m-zirconia, Al-Ge pair (Al_{Zr}–Ge_{Zr}), q = -1 by r2SCAN (remark: such values missed their lab check) -> initial-state O 1s BE shift vs. pristine bulk (one atom, 4.5 Å from defect center) -0.68 eV
corundum (alumina), C-Hf pair (C_{O}–Hf_{Al}), q = +1 by r2SCAN (remark: such values missed their lab check) -> initial-state O 1s BE shift vs. pristine bulk (one atom, 3.1 Å from defect center) 0.54 eV, initial-state O 1s BE shift vs. pristine bulk (one atom, 3.2 Å from defect center) 0.19 eV, initial-state O 1s BE shift vs. pristine bulk (one atom, 3.6 Å from defect center) 0.22 eV, oxygen 1s initial-state core-level shift (CLS) in binding energy with respect to the pristine crystal, for the one atom with the lower value among 2 inequivalent types 3.7 Å from the center of the defect 0.06 eV, O 1s BE(defective) − BE(pristine), initial state only, single atom, higher-valued of 2 kinds of site at 3.7 Å from the defect centre 0.54 eV, initial-state O 1s BE shift vs. pristine bulk (one atom, 4.3 Å from defect center) 0.58 eV
monoclinic hafnium oxide (P2_1/c), F-Lu pair (F_{O}–Lu_{Hf}), q = 0, 3-fold coordinated O site, host O–Hf bond lengths 2.04–2.14 Å by r2SCAN (remark: such values missed their lab check) -> O 1s BE(defective) − BE(pristine), initial state only, single atom, higher-valued of 2 kinds of site at 3.3 Å from the defect centre 0.07 eV, initial-state O 1s BE shift vs. pristine bulk (one atom, 3.4 Å from defect center) 0.06 eV, O 1s ΔBE (initial state, defective minus perfect crystal, 3-atom average at 3.6 Å from the defect center) 0.07 eV, initial-state O 1s BE shift vs. pristine bulk (one atom, 4.8 Å from defect center) 0.20 eV, initial-state O 1s BE shift vs. pristine bulk (one atom, 5.0 Å from defect center) 0.22 eV
beta-gallium oxide, In-Ti pair (In_{Ga}–Ti_{Ga}), q = +1, 6-fold coordinated Ga site, host Ga–O bond lengths 1.94–2.07 Å by r2SCAN (remark: such values missed their lab check) -> initial-state O 1s BE shift vs. pristine bulk (one atom, 3.3 Å from defect center) 0.97 eV, oxygen 1s initial-state core-level shift (CLS) in binding energy with respect to the pristine crystal, for the one atom with the lower value among 2 inequivalent types 3.4 Å from the center of the defect 0.23 eV, O 1s BE(defective) − BE(pristine), initial state only, single atom, higher-valued of 2 kinds of site at 3.4 Å from the defect centre 0.44 eV, initial-state O 1s BE shift vs. pristine bulk (one atom, 3.5 Å from defect center) 0.27 eV, initial-state O 1s BE shift vs. pristine bulk (one atom, 3.7 Å from defect center) 0.50 eV
HfZrO4 (Pc), La on Zr's site next to Y on Zr's site, polar orthorhombic phase, Hf and Zr in alternate (001) planes, charge 0 by r2SCAN (remark: such values missed their lab check) -> oxygen 1s initial-state core-level shift (CLS) in binding energy with respect to the pristine crystal, for the one atom with the lower value among 2 inequivalent types 4.2 Å from the center of the defect -0.22 eV, O 1s BE(defective) − BE(pristine), initial state only, single atom, higher-valued of 2 kinds of site at 4.2 Å from the defect centre -0.13 eV, initial-state O 1s BE shift vs. pristine bulk (one atom, 5.7 Å from defect center) 0.25 eV
bixbyite indium oxide, Mg-Sn pair (Mg_{In}–Sn_{In}), charge state 0, In site with 6 O neighbours at 2.13–2.23 Å and In site with 6 O neighbours at 2.18 Å by r2SCAN (remark: such values missed their lab check) -> O 1s ΔBE (initial state, defective minus perfect crystal, 2-atom average at 1.4 Å from the defect center) -0.08 eV, initial-state O 1s BE shift vs. pristine bulk (one atom, 2.6 Å from defect center) 0.29 eV, initial-state O 1s BE shift vs. pristine bulk (one atom, 2.7 Å from defect center) -0.44 eV, oxygen 1s initial-state core-level shift (CLS) in binding energy with respect to the pristine crystal, for the one atom with the lower value among 2 inequivalent types 2.8 Å from the center of the defect -0.41 eV, O 1s BE(defective) − BE(pristine), initial state only, single atom, higher-valued of 2 kinds of site at 2.8 Å from the defect centre 0.29 eV, initial-state O 1s BE shift vs. pristine bulk (one atom, 3.1 Å from defect center) -0.43 eV
hexagonal La2O3 (P-3m1), Y on La's site next to interstitial H, charge -1 by r2SCAN (remark: such values missed their lab check) -> initial-state O 1s BE shift vs. pristine bulk (one atom, 0.2 Å from defect center) -0.16 eV, initial-state O 1s BE shift vs. pristine bulk (one atom, 2.7 Å from defect center) -0.19 eV, O 1s ΔBE (initial state, defective minus perfect crystal, 2-atom average at 2.9 Å from the defect center) -0.09 eV, initial-state O 1s BE shift vs. pristine bulk (one atom, 3.2 Å from defect center) -0.14 eV, O 1s ΔBE (initial state, defective minus perfect crystal, 2-atom average at 3.8 Å from the defect center) -0.11 eV, O 1s ΔBE (initial state, defective minus perfect crystal, 2-atom average at 4.1 Å from the defect center) -0.11 eV